Computed values

| Crystal | Space group | Case | Functional | Remark | ω_max(Γ) [1/cm] |
|---|---|---|---|---|---|
| rhombohedral magnesium germanium nitride (MgGeN2) | R3m, No. 160 | under uniaxial strain of +1% in the [0001] direction | DFT (PBEsol) | without LO-TO splitting | 817 |